First-principles data

Crystal  Space group  Functional  Result  lab value
chalcopyrite CuBS₂  -  r2SCAN  mean CLTE (100 K) 3.5 ppm/K; mean CLTE (200 K) 6.8 ppm/K; mean CLTE (300 K) 8.6 ppm/K; mean CLTE (400 K) 9.5 ppm/K; mean CLTE (500 K) 10.0 ppm/K; mean CLTE (700 K) 10.4 ppm/K  -
Ag₂HgGeS₄  #121  r2SCAN  mean CLTE (100 K) 0.5 ppm/K; mean CLTE (200 K) 3.8 ppm/K; mean CLTE (300 K) 4.9 ppm/K; mean CLTE (400 K) 5.3 ppm/K; mean CLTE (500 K) 5.5 ppm/K; mean CLTE (700 K) 5.7 ppm/K  -
Fe₂O₃  #206  r²SCAN+U  mean CLTE (100 K) 2.2 ppm/K; mean CLTE (200 K) 5.6 ppm/K; mean CLTE (300 K) 7.4 ppm/K; mean CLTE (400 K) 8.2 ppm/K; mean CLTE (500 K) 8.7 ppm/K; mean CLTE (700 K) 9.1 ppm/K  Fe2O3 (hematite, R-3c): linear thermal expansion coefficient = 9.4 10⁻⁶/K (mean coefficient)
Nb₂C  #164  r2SCAN  mean CLTE (1000 K) 5.6 ppm/K; mean CLTE (1300 K) 5.6 ppm/K  -